First-principles data

formula, case, method, remark, result
H₂O₂ adsorbed on the (111) face of iridium after preadsorption of 1.9 C5H4CH3 groups per nm², 1.61 nm² cell, rev-vdW-DF2, this method missed its lab check on clean surfaces; the clean surface's cell may differ in width, ΔE_ads relative to the clean surface (positive = weaker adsorption) -0.04 eV
the reaction CCO* → CO* + C* on Mo(321) precovered with 18.9 O per nm², 1.11 nm² cell, optB88-vdW//rev-vdW-DF2, "the same calculation in rev-vdW-DF2 missed its lab check on clean surfaces' barriers; the surface itself rearranges; the layer rearranges into a higher form than its reference, and a lower one may exist; an adsorbed state may be short-lived; the layer has a lower arrangement that the search missed; counts from the reactant's rearranged layer; may include a further rebuilding of the surface", "reverse barrier height, E_b,rev, from products at infinite separation on the surface 4.00 eV"
hydroxylated m-HfO₂(1̄11) with 2.3 terminal and 2.3 bridging OH groups per nm², "band of the O-H stretch of hydrogen-bonded OH bonded to two Hf (the higher in wavenumber of 2 such; one mode per cell) at the reacting site after the step O-H* + Si(nPr)Cl3 → O-Si(nPr)Cl2* + HCl, 1.3 nm² cell", r²SCAN+rVV10, the product may have lower forms, bond length averaged over the stretching bonds 0.982 angstrom; Cartesian force constant of the bonded pair projected onto the bond axis 40.0 eV/Å²; HB length (H...O) 1.87 angstrom
the aqueous equilibrium [In(C3H2O4)2(H2O)2]⁻ + C3H2O4²⁻ ⇌ [In(C3H2O4)3]³⁻ + 2 H2O, "ligand, in any protonation state: malonate", PBE0-D3(BJ)/SMD//B3LYP-D4 with no outer waters, the same calculation in ωB97M-V/SMD missed its lab check; the method's mean absolute error on like measurements is 10.0 log units; a structure keeps a stray imaginary mode, binding constant expressed as log10 K at 25 °C 11.5
pristine GaN(101̄0), "Ti atom (bonded to 4 Cl, and to 2 N of the surface) of intact adsorbed TiCl4, coverage 1.01 per nm²", HSE06 ΔSCF on r²SCAN+rVV10 geometries, "not checked against measurements; partly dissociated, with a bond stretched by over 18%; less sure, as electrons probably drifted into a level that the hole pulls down; less sure for a transition metal in a compound", Ti 2p3/2 chemical shift referenced to the titanium atom bonded to 4 Cl in the free TiCl₄ molecule -2.75 eV
hafnon (HfSiO₄), Ptᵢ center, DD-RSH-CAM, a further charge may be stable; a lower state may be missing; this method missed its lab check, max. stable charge state q 4 e; lowest stable charge state -4 e
unsupported (101) nanosheet comprising 6 cationic layers of t-ZrO₂ (P42/nmc), "indexed on a 3.6 × 3.6 × 5.2 Å cell, bare, doped with 1 Be for Zr and 1 O vacancy per 45 Å² cell, dopants in the second cation layer", one-shot HSE06 on r²SCAN+rVV10 orbitals and geometries, the same calculation in r2SCAN+rVV10 missed its lab check; the doped film is only metastable; the doped film is only metastable with the dopants in the middle, "Be segregation energy relative to the film centre, negative when favourable -0.998 eV per Be"
bare NiAl(110), "ordered monolayer of the carboxylic acid C3H6O2 (R-COOH → RCOO* + ½ H2, R = ethyl)", optB88-vdW on rev-vdW-DF2 geometries, this kind of calculation missed its lab check, "surface density that minimises the energy per molecule, of the two values 3.46 and 4.33 4.33 molecules/nm²"
amorphous Hf2Si2O5N2, "reaction Si-N + HCl → Si-Cl + H-N of one molecule with one Si-N bond, at the bond with the lowest transition state found", PBE0-D3(BJ) on r²SCAN+rVV10 geometries, "barely checked against measurements; a learned potential made the glass; probably about 0.2 eV too low, to judge by coupled cluster on molecules; the search is unsure in glasses with a metal; the molecule may have easier ways to react; the attacked bond doesn't fully break; includes the molecule's move from another atom, where it may react more easily", activation energy relative to the molecule's lowest-energy state next to the bond 0.53 eV
amorphous In-Ga-Zn-O (In:Ga:Zn = 10:1:1), "Zn atom (bonded to 4 O and 1 H; to 5 O without the defect; 1.87 Å from the defect) at an O vacancy with one H 3.6 Å away (charge -1; as H on metal; the missing O was bonded to 3 In and 1 Zn; the metals nearest to the vacant site are In at 1.7 Å, In at 2.0 Å, In at 2.3 Å, In at 3.5 Å and In at 3.9 Å)", r²SCAN, "not checked against measurements; a learned potential made the glass; it may ionize in a larger cell; metals trap two of the electrons, and in HSE06 such forms are almost never as stable as charge +1; without the cell's charged background, about 0.2 eV higher per unit of positive charge; with the core hole its sign may differ", initial-state Zn 1s core-level binding energy shift relative to the Zn average in the defect-free film 0.48 eV; initial-state ΔBE(Zn 1s) vs. the same atom without the defect 0.51 eV
"SiH₃N(CH₃)₂ + NH₂ → SiH₃N(CH₂)(CH₃) + NH₃ (abstraction, gas phase)", -, ωB97X-D3(BJ), -, length of the newly formed N–H bond in the second product 1.01 angstrom; Mayer's bond order for the new nitrogen-hydrogen bond in the second-listed product 1.00; Hirshfeld (stockholder) charge on the second product's N atom -0.33 e
the aqueous cleavage of the Si-N bond of SiF3-N(CH3)SiH3 (a cluster model of SiCN) by H3PO4, "3 further explicit waters, etchant at 1 mol/L, associative path", B3LYP-D4/C-PCM, "this method missed its lab check; rough, as its top isn't a saddle; ωB97M-V's Si-N barriers are far below those from measured etch rates", ΔG(lower → upper point) at T = 25 °C using the barrier-determining pair from ωB97M-V 46.1 kJ/mol
"decomposition of TaCl* to Ta* and Cl* on the (110) surface of Al₃Ta, Al-terminated and precovered with 17.2 Al per nm²", 1.4 nm² cell, harmonic transition-state theory on r²SCAN+rVV10//rev-vdW-DF2, "the same calculation in rev-vdW-DF2 missed its lab check on clean surfaces' barriers; the surface itself rearranges; an adsorbed state may be short-lived; a lower path, on which other bonds change too, may exist", "log₁₀(k_−1/s⁻¹), reverse step, per site with θ = 1 for each reacting adsorbate, T = 300 °C 13.1"
amorphous gallium zinc oxide (Ga:Zn = 1:1 in atomic ratio) with interstitial hydrogen, mean over samples, r²SCAN + transition-state theory, "a learned potential made the glass; the activation energy is too high, to judge by measurements", "defect diffusivity at 100 °C in charge state +1, as log10(D in cm²/s) -16.2"
GeSe₂ with an amorphous structure, "reaction Ge-Se + H2 → Ge-H + H-Se of one molecule with one Ge-Se bond, at one 2.53 Å bond picked for a low transition state, with the attacked Ge bonded to 3 Se, and the leaving Se to 2 Ge at an angle of 89° to the bond, in the product", r²SCAN+rVV10, a learned potential made the glass, d(Ge–Se) between the attacked and leaving atoms 4.15 angstrom; r(Ge_attacked–H_mol) for the molecule's attacking atom 1.53 angstrom; attacking hydrogen–transferred hydrogen separation 3.29 angstrom; distance d(Se–H) between the leaving and transferred atoms 1.48 angstrom
Pd_Rh defect 2.3 Å beneath the Al/Rh-terminated (110) surface of RhAl, -, rev-vdW-DF2, this method missed its lab check on pure metals, "ΔE_sub (Pd from Pd(s), Rh to Rh(s)) 0.30 eV; segregation energy E_seg with respect to the same type of site at a depth of 4.3 Å (negative if this site is favoured) -0.25 eV"